The etch step (*Ge)(*GeH)2GeH + H2O(g) → (*Ge)(*GeH)GeH(OH) + *GeH2 (H2O breaking the Ge-Ge chain bond) on slab of Ge(110) whose top-layer atoms are each capped with one H (lateral cell size: 1.36 nm²) was studied in r2SCAN+rVV10, where its Ge-O distance at the transition state (a bond that the reaction forms) equals 1.93 Å, its Ge-H distance at the transition state (a bond that the reaction forms) equals 1.81 Å, its oxygen–hydrogen separation in the transition state for the bond that breaks equals 1.19 Å, its scissile Ge–Ge bond length in the transition-state geometry equals 3.57 Å and its lower-bound value of the transition structure's imaginary frequency equals 582 cm-1.
Within r2SCAN+rVV10, the etch step (*Si)GeH2F + H2O(g) → *SiH + GeH2F(OH)(g) (H2O breaking the last Ge-Si back bond) on Si(111), with one H on each top Si atom (1.15 nm² cell) is found to have a Ge-O distance at the transition state (a bond that the reaction forms) of 1.93 Å, a Si-H distance at the transition state (a bond that the reaction forms) of 2.00 Å, an oxygen–hydrogen separation in the transition state for the bond that breaks of 1.11 Å, a germanium–silicon separation in the transition state for the bond that breaks of 3.13 Å and a lower-bound value of the transition structure's imaginary frequency of 469 cm-1.
Within r2SCAN+rVV10, the etch step (*Ge)2(*SiH)Ge(OH) + H2O(g) + H2O(g) → (*Ge)2Ge(OH)2 + *SiH2 + H2O(g) (H2O breaking the Ge-Si dimer bond, with a second H2O as the proton's relay) on Si0.5Ge0.5(100)-(2×1), with one H on each dimer atom (1.22 nm² cell) (remark: one random arrangement of the alloy; the saddle covers only part of the step) is found to have a germanium-oxygen distance in the transition-state geometry, for the bond that forms of 1.92 Å, an oxygen-hydrogen distance in the transition-state geometry, for the bond that forms of 1.24 Å, a silicon-hydrogen distance in the transition-state geometry, for the bond that forms of 2.07 Å, a r‡(O-H), shorter of two cleaved bonds of 1.06 Å, a r‡(O-H), longer of two cleaved bonds of 1.17 Å and a germanium-silicon distance in the transition-state geometry, for the bond that breaks of 4.17 Å.